WTe<sub>2</sub> (tungsten ditelluride) in Pmn2<sub>1</sub>, r2SCAN structure, axes a < b < c by r2SCAN+SOC + Boltzmann transport with a constant relaxation time (remark: the same calculation in r2SCAN missed its lab check on Hall coefficients for a constant mean free path; without dispersion, so weakly bound layers or chains may lie too far apart; its Fermi surface is small, so slight doping could change this greatly; so anisotropic that a polycrystal's value can lie far from the mean) -> normal Hall coefficient at 295 K (low field along a, negative for n-type conduction) -289 ×10⁻¹⁰ m³/C, ordinary low-field Hall coefficient R<sub>H</sub> for B ∥ b at 295 K (negative for electrons) -230 ×10⁻¹⁰ m³/C, low-field ordinary Hall coeff. (295 K, B ∥ c, n-type negative) -284 ×10⁻¹⁰ m³/C, ordinary ⟨R<sub>H</sub>⟩ (295 K, B → 0, orientation average) -268 ×10⁻¹⁰ m³/C
LiAg in I4<sub>1</sub>/amd, r2SCAN structure by r2SCAN + Boltzmann transport with a constant mean free path (remark: this method missed its lab check; the lattice has imaginary phonons at 295 K in one or more functionals; the mean Hall coefficient's sign depends on the scattering that is assumed) -> normal Hall coefficient at 295 K (low field along a, negative for n-type conduction) -1.23 ×10⁻¹⁰ m³/C, low-field ordinary Hall coeff. (295 K, B ∥ c, n-type negative) -1.23 ×10⁻¹⁰ m³/C, ordinary ⟨R<sub>H</sub>⟩ (295 K, B → 0, orientation average) -1.23 ×10⁻¹⁰ m³/C
Zr<sub>2</sub>Ag in I4/mmm, r2SCAN structure by LAK + Boltzmann transport with a constant mean free path (remark: the same calculation in r2SCAN missed its lab check; the mean Hall coefficient's sign depends on the scattering that is assumed) -> normal Hall coefficient at 295 K (low field along a, negative for n-type conduction) 1.71 ×10⁻¹⁰ m³/C, low-field ordinary Hall coeff. (295 K, B ∥ c, n-type negative) -1.09 ×10⁻¹⁰ m³/C, ordinary ⟨R<sub>H</sub>⟩ (295 K, B → 0, orientation average) 0.778 ×10⁻¹⁰ m³/C
LiCu<sub>2</sub>Si in Fm-3m by r2SCAN + Boltzmann transport with electron-phonon scattering (remark: this method missed its lab check on Hall coefficients for a constant mean free path) -> weak-field ordinary Hall coefficient at 295 K 1.45 ×10⁻¹⁰ m³/C, phonon-limited Hall mobility μ<sub>H</sub> at 295 K 27 cm2/V·s